DFT results

With r²SCAN+U, we obtain for NiGa2MoO6 (C2/c) a Ga–O nearest-neighbor distance of 1.82 Å, a Mo–O nearest-neighbor distance of 1.98 Å and a Ni–O nearest-neighbor distance of 2.07 Å.

Calculations on HfGaAl (Cmmm) with r2SCAN yield a Hf–Al nearest-neighbor distance of 2.79 Å and a Ga–Ga nearest-neighbor distance of 2.83 Å.

With r2SCAN, we obtain for La8Au2In (C2/m) a La–Au nearest-neighbor distance of 2.99 Å and a La–In nearest-neighbor distance of 3.38 Å.

With r2SCAN, we obtain for HfRh2Ag (P4/mmm) a Hf–Rh nearest-neighbor distance of 2.77 Å and a Rh–Ag nearest-neighbor distance of 2.77 Å.

With r2SCAN, we obtain for YSc2RhPd2Sn3 (Amm2) a Rh–Sn nearest-neighbor distance of 2.68 Å, a Pd–Sn nearest-neighbor distance of 2.72 Å, a Sc–Pd nearest-neighbor distance of 2.93 Å and an Y–Pd nearest-neighbor distance of 2.98 Å.

With r2SCAN, we obtain for SrPdVO5 (P-1) a V–O nearest-neighbor distance of 1.67 Å, a Pd–O nearest-neighbor distance of 1.89 Å and a Sr–O nearest-neighbor distance of 2.52 Å.

With r2SCAN, we obtain for LaMg6Ag (R-3m) a Mg–Ag nearest-neighbor distance of 2.76 Å, a Mg–Mg nearest-neighbor distance of 2.90 Å and a La–Mg nearest-neighbor distance of 3.37 Å.

With r²SCAN+rVV10, we obtain for CsPd2Te3 (P-3m1) a Pd–Te nearest-neighbor distance of 2.63 Å and a Cs–Pd nearest-neighbor distance of 3.53 Å.

Calculations on CsKSiO3 (P-1) with r2SCAN yield a Si–O nearest-neighbor distance of 1.59 Å, a K–O nearest-neighbor distance of 2.72 Å and a Cs–O nearest-neighbor distance of 2.97 Å.

With r²SCAN+rVV10, we obtain for CsRb(SH)2 (Pm) a H–S nearest-neighbor distance of 1.35 Å, a Cs–S nearest-neighbor distance of 3.45 Å and a Rb–S nearest-neighbor distance of 3.50 Å.

Calculations on La3Zn4Al2 (C2/m) with r2SCAN yield a Zn–Al nearest-neighbor distance of 2.59 Å and a La–Zn nearest-neighbor distance of 3.15 Å.

With r2SCAN, we obtain for RbZnScF6 (Imma) a Zn–F nearest-neighbor distance of 1.95 Å, a Sc–F nearest-neighbor distance of 2.00 Å and a Rb–F nearest-neighbor distance of 2.83 Å.

With r2SCAN, we obtain for SrCaInAl (F-43m) a Ca–Al nearest-neighbor distance of 3.37 Å, a Ca–In nearest-neighbor distance of 3.37 Å and a Sr–In nearest-neighbor distance of 3.37 Å.

With r2SCAN, we obtain for Sc3ZrAl8 (R3m) an Al–Al nearest-neighbor distance of 2.65 Å, a Sc–Al nearest-neighbor distance of 3.11 Å and a Zr–Al nearest-neighbor distance of 3.11 Å.

Calculations on Rb3Nd2DySe6 (C2/m) with r²SCAN+rVV10 yield a Dy–Se nearest-neighbor distance of 2.89 Å, a Nd–Se nearest-neighbor distance of 2.97 Å and a Rb–Se nearest-neighbor distance of 3.40 Å.

Calculations on SrIrCuGe2 (I-4m2) with r2SCAN yield a Cu–Ge nearest-neighbor distance of 2.46 Å, an Ir–Ge nearest-neighbor distance of 2.46 Å and a Sr–Ge nearest-neighbor distance of 3.29 Å.